{"formula": "TiO", "sg": "P-62m", "xc": "rev-vdW-DF2", "nearest-neighbor O-O distance [Å]": 2.659, "minimum O-Ti distance [Å]": 1.968, "nearest-neighbor Ti-Ti distance [Å]": 2.857}